Simulation summary

F-covered monoclinic ZrO2(-111), 18.0 F atoms/nm², ligand transfer F* + B(CH3)3 → CH3* + BF(CH3)2, which hands CH3 to a top Zr atom (originally bonded to 5 F and 3 O), lateral cell area of 1.33 nm² by r2SCAN+rVV10 (remark: the starting site has a lower form; the surface is metastable, as it has a lower form) -> C-Zr separation at the saddle point (bond formed in the reaction) 2.39 angstrom, B-F separation at the saddle point (bond formed in the reaction) 1.46 angstrom, r(B-C) at the TS, bond broken 2.18 angstrom, r(F-Zr) at the TS, bond broken 2.14 angstrom, lower bound on the imaginary frequency of the first-order saddle point 223 cm^-1